Simulation summary

Within DFT-r2SCAN, chalcopyrite ZnGeAs2 (space group I-42d) is found to have a bulk modulus B of 70 GPa.
Within DFT-PBEsol, the (100) surface plane of Nd2Rh3Al9 (space group Cmcm) is found to have a surface energy per unit area of 1.7 J m-2.
MnNi3 (space group Pm-3m) was studied in a learned potential, quasi-harmonic to first order, on a structure that the potential relaxed and DFT didn't, where its thermal expansion coefficient along the c axis at 300 K from a machine-learned potential equals 12.0 ppm/K.
Within DFT-r2SCAN, TiAs2 (space group Pnnm) is found to have a calculated E_gap of 0.0 eV.